Computed values

amorphous SiO2/largely crystalline HfO2 with an oxide layer of 50% Dy and 50% Nd / r2SCAN with HSE06's opening (remark: a learned potential made the glass; 4f levels left out) / calculated band gap of the slab 5.003 eV
a-SiO2/largely crystalline HfO2 with a mixed TaO_x–PO_x layer (75% Ta, 25% P) / r2SCAN with HSE06's opening (remark: a learned potential made the glass) / calculated band gap of the slab 4.702 eV
amorphous SiO2/largely crystalline HfO2 with an oxide layer of 75% Al and 25% W / r2SCAN with HSE06's opening (remark: a learned potential made the glass) / calculated band gap of the slab 4.155 eV
a-SiO2/largely crystalline HfO2 with a mixed PbO_x–ScO_x layer (75% Pb, 25% Sc) / r2SCAN with HSE06's opening (remark: a learned potential made the glass) / calculated band gap of the slab 4.092 eV